DFT results

crystal & functional & remark & d$_{min}$(I–Zr), adsorbate I to surface Zr [Å] & intra-adsorbate I–Si bond length [Å] & intra-adsorbate Si–H bond length [Å] \\
\hline
SiH2I2 adsorbed on Si-terminated ZrSi2(021) (axes c < a < b) & rev-vdW-DF2 & some starts fell apart, so it may be short-lived & 3.28 & 2.49 & 1.49 \\